According to r²SCAN on r²SCAN+rVV10 geometries, a Cl atom (in Cl2HMoO; bonded to Mo; one of 2 alike) of reacted MoO2Cl2 (split into Cl2HMoO (with H from the slab, on Si) and O (on Si)) on H-terminated Si(100)-(2×1) (one H per dimer atom) (adsorbate coverage of 0.85 per nm²) (remark: other products may be lower) has a Bader charge of Cl (ground state) of -0.49 e.